Computed values

4H-SiC (space group P63mc), Re on Si's site, 4H polytype, charge +2, spin 1/2, on the quasi-cubic site of Si, about C1 symmetry, nucleus: Si with 4 C at 1.86 to 1.92 Å, 3.11 Å from the atom with the most spin, mean of 3 alike | DD-PBE0 on HSE06 geometries (remark: the isotropic part lacks core polarization) | ²⁹Si isotropic hyperfine coupling constant: -50.1 MHz | b(²⁹Si) (A∥ = a + 2b): -4.41 MHz